Calculated properties

MgCdHg3Te5 (Imm2) by hybrid DFT (HSE06) => theoretical bandgap energy 0.78 eV
ZrPd5In4 intermetallic (P4/mmm, no. 123) by MS-B86bl => density of states N(E) averaged over approximately EF ± 0.2 eV 0.385 states/eV per atom
Cu3BiS4 (Pmn21), (010) surface, 13.0 Å film by BEEF-vdW => density of states N(E) averaged over approximately EF ± 0.2 eV 0.784 states/eV per atom
SrCu3O4 (strontium copper oxide) (Pm-3n, no. 223), neutral vacant O site (VO), 32-atom cell by DFT (r2SCAN) => density of states N(E) averaged over approximately EF ± 0.4 eV 0.400 states/eV per atom
W2P3 (C2/m), (001) surface, 7.6 Å film by PET-OMAD-S (machine-learned potential) => surface energy σ 1.90 J m-2
W5Ag3 intermetallic (Immm, no. 71) by DFT (LDA) => theoretical bandgap energy 0.00 eV
ordered In0.6Ga0.4P (C2, no. 5), (100) surface, 9.0 Å film by PET-OMat-S+D3(BJ) (machine-learned potential) => surface energy σ 1.17 J m-2
Ti2AlC MAX phase (P63/mmc), Sc substituting for Ti, 25% Sc by hybrid DFT (HSE06) => density of states N(E) averaged over approximately EF ± 0.4 eV 0.344 states/eV per atom
Ga6N3P2As (Pm, no. 6), Ga-site B (BGa) (site 4 of 6), 1 in 12 by r²SCAN+D3(BJ) => ΔE_sub 0.68 eV
TaAu5 intermetallic (C2/m, no. 12), (100) surface, 17.9 Å film by hybrid DFT (HSE06) => density of states N(E) averaged over approximately EF ± 0.2 eV 0.357 states/eV per atom
Ag5Sn (Cmmm) by r²SCAN+D3(BJ) (remark: doubtful: it includes the strain energy of another functional's geometry) => ΔHf 0.02 eV atom⁻¹
Mg3Zr3Sc intermetallic (Cmcm, no. 63) by PET-MAD-S 1.6 (machine-learned potential) (remark: doubtful: the reference from which the result counts may be unsound) => ΔH_mix relative to Mg3Zr4 (I4/mmm) and Mg3Sc4 (I4/mmm) -6.541 meV per atom
ordered W0.5Mo0.5S0.5Se1.5 (P21/m, no. 11), two-dimensional (2D) nanosheet, 1 layer by PET-MAD-S 1.6+D3(BJ) (machine-learned potential) => energy of cleavage 0.43 J m-2
Ag6InAl (R-3), neutral In vacancy, 32-atom cell, from the pure elements by DFT (r2SCAN) (remark: doubtful) => formation energy E_f 1.21 eV
yttrium(III) telluride (Y2Te3) (Fddd, no. 70), Y-site Zr (ZrY) (site 1 of 2), 1 in 16 by DFT (r2SCAN) => lattice parameter along the a axis 8.734 Å, b lattice parameter 12.29 Å, c-axis lattice parameter 25.98 Å, ⟨dNN⟩ (dopant site, 6-fold coordination) 2.960 Å, volume change per atom -1.560 %
ScPtIn2 (Cmcm), (001) surface, 3.8 Å film by DFT (r2SCAN) => surface energy σ 1.32 J m-2
SrMg6In6 intermetallic (C2/m, no. 12) by HSE03 => density of states N(E) averaged over approximately EF ± 0.4 eV 0.351 states/eV per atom
Co4Pt3 intermetallic (I4/mmm, no. 139), (001) surface, 12.5 Å film by r²SCAN+rVV10 (remark: doubtful: it includes the strain energy of another functional's geometry) => surface energy σ 2.20 J m-2
Au3Cu intermetallic (Pm-3m, no. 221), Au-site Rh (RhAu), 1 in 24 by r²SCAN-L => density of states N(E) averaged over approximately EF ± 0.4 eV 0.295 states/eV per atom
Co4ZnGa3 (R-3m), (11-20) surface, 4.0 Å film by DFT-PBEsol => surface energy σ 1.95 J m-2
Sc4AuAg2In (R-3m) by DFT (r2SCAN) => lattice parameter along the a axis 4.871 Å, c-axis lattice parameter 23.79 Å
SrPd4Ag intermetallic (F-43m, no. 216) by DFT-PBEsol => density of states N(E) averaged over approximately EF ± 0.4 eV 0.605 states/eV per atom
UCo intermetallic (I213, no. 199) by DFT-PBEsol => ΔHf -0.26 eV atom⁻¹
Ir4Co6AgRh intermetallic (Fmm2, no. 42) by DFT-PBEsol => average nearest-neighbor distance around Rh (CN = 12) 2.612 Å